DFT results

Task: estimate the r2SCAN result for the complex formed by a Ge atom occupying a La lattice site and an interstitial H atom (Ge_La–Hᵢ) in hexagonal La₂O₃ (space group P3̄m1, no. 164) (charge +2, C1 symmetry, atom: the defect's H, with 1 O and 3 La as neighbours).
Answer: distance H···O (to the nearest acceptor that the O-H faces) 1.94 Å, distance O···O (to the nearest acceptor that the O-H faces) 2.82 Å and angle O-H···O (to the nearest acceptor that the O-H faces) 149 degrees